formula  space group  case  method  maximum change in position of a host atom [Å]
tetragonal GaCuZr4  I422, tetragonal  neutral point defect Zr_Ga, periodic cell with 24 atoms  r2SCAN  0.079
trigonal InCu2LaO4  P-3m1, trigonal  neutral point defect V_O (site 2 of 2), periodic cell with 32 atoms  HSE06  0.385
monoclinic Y2Mg3Si3N8  Pm, monoclinic  neutral point defect H_i, periodic cell with 32 atoms  r2SCAN  0.185
rhombohedral ScF3  R-3c, rhombohedral  neutral point defect F_i, periodic cell with 32 atoms  PBEsol  0.974